{"compound": "tetragonal CaZnRuSi2", "space_group": "No. 119", "method": "MACE-MPA-0 (machine-learned potential)", "average volume per atom [Å³/atom]": 17.0}
{"compound": "hexagonal SrPdSb", "space_group": "No. 187", "system": "+3% uniaxial deformation along [1-100], cell otherwise fixed", "method": "LAK", "remark": "doubtful", "strain energy [meV/atom]": 8.559}
{"compound": "rhombohedral NiY2GeO6", "space_group": "No. 148", "method": "RS-DDH", "total magnetic moment per atom [μB/atom]": 0.20}
{"compound": "tetragonal B2NP", "space_group": "No. 115", "system": "(001) plane strained biaxially by +2.4%, remaining dimensions unchanged", "method": "PBEsol", "electron band mass [m_e]": 0.28}